Calculations on the CoAl(110) slab with one Nb atom substituted at the Al site 4.1 Å below its Al/Co-terminated surface with rev-vdW-DF2 yield a perpendicular height of niobium measured from the outermost atoms of the clean surface of -4.08 Å, a shift of Nb from its lattice site of 0.04 Å, a Nb–Co NN distance of 2.46 Å, a Nb–Al NN distance of 2.87 Å, a q_Bader(Nb) of 0.94 e and a largest shift in a host atom's position of 0.09 Å.